First-principles data

YTi2NbO8 in I-4
functional: GGA-PBE
energy of formation: -3.01 eV/atom

Sn2Zn2S3Se in P3m1
functional: SevenNet-l3i5 (machine-learned potential)
energy of formation: -0.48 eV/atom

K5Sr2Sb3 in I4/mmm
functional: GGA-PBE
energy of formation: -0.62 eV/atom

SiGe₂C in R3m, #160
functional: r²SCAN
remark: doubtful: it includes the strain energy of another functional's geometry
energy of formation: 0.51 eV/atom

intermetallic Fe₉Pt₂Co in P4/mmm, #123
functional: GGA-PBE
energy of formation: -0.06 eV/atom

Al₄C₂Ge in R3m, #160
functional: SCAN
remark: doubtful: it includes the strain energy of another functional's geometry
energy of formation: 0.07 eV/atom

SrGeS3 in R32
functional: MACE-MPA-0 (machine-learned potential)
energy of formation: -0.75 eV/atom

BaSrHfPbO₆ in Pmm2, #25
functional: LDA
remark: doubtful: it includes the strain energy of another functional's geometry
energy of formation: -2.84 eV/atom

Sr₂TiSnO₆ (strontium titanium tin oxide) in C2/m, #12
functional: GGA-PBE
energy of formation: -2.66 eV/atom

MoNi₃Ge₂Si₂ in Pm, #6
functional: GGA-PBE
energy of formation: -0.24 eV/atom

TiNbS₄ (titanium niobium sulfide) in P6̄m2, #187
functional: rev-vdW-DF2
remark: doubtful: it includes the strain energy of another functional's geometry
energy of formation: -1.26 eV/atom

calcium fluoride in Pnma, #62
functional: GGA-PBE
energy of formation: -3.85 eV/atom
measured: CaF2 (fluorite, Fm-3m): formation enthalpy -1215 kJ/mol (298 K)

ordered Sn₀.₅Si₀.₅C in P3m1, #156
functional: SevenNet-l3i5 (machine-learned potential)
energy of formation: 0.40 eV/atom

Li₄Fe₃Ge (lithium iron germanide) in R32, #155
functional: GGA-PBE
energy of formation: 0.19 eV/atom

InGaN2 in P-4m2
functional: SevenNet-0 (machine-learned potential)
energy of formation: -0.18 eV/atom

SrMgO2 in P4/mmm
functional: r²SCAN
energy of formation: -2.61 eV/atom